Calculated properties

When Cl replacing O neighboring C replacing O in monoclinic zirconium(IV) oxide (charge -1, on the O site with 4 Zr at 2.15 to 2.27 Å and the O site with 3 Zr at 2.05 to 2.16 Å, atom: Cl with 4 Zr at 2.43 to 2.93 Å, 7 O at 2.60 to 3.05 Å and 1 C at 2.82 Å, part of the defect) is calculated with PBEsol ΔSCF on r²SCAN geometries (remark: such values missed their lab check, which had only other elements), the Cl 2p core-level binding energy shift relative to substitutional Cl on the O site in charge state +1 is -0.64 eV.